PBE gives rhombohedral Mn2Ir4HgGe (R-3m) ((0001)-plane biaxial strain: -1.5%) an out-of-plane strain ε⊥ for the (0001) orientation of 1.493 %.
PET-OMAD-S (machine-learned potential) gives orthorhombic SbGa2P2As (Imm2) (remark: without LO-TO splitting) a highest optical phonon frequency at Γ of 375 cm⁻¹.
r²SCAN gives HfW2TiO8 (P2/m) (+2.4% biaxial strain in the (001) plane) a D(E) averaged from about 0.4 eV below to about 0.4 eV above EF of 0.571 states/eV per atom, an elastic strain energy of 10.46 meV atom⁻¹ and a half-trace of the in-plane stress tensor (compression negative) of 5.982 GPa.
PET-OMat-S (machine-learned potential) gives orthorhombic Ga2AlPSb2 (Imm2) a formation energy of -0.21 eV per atom.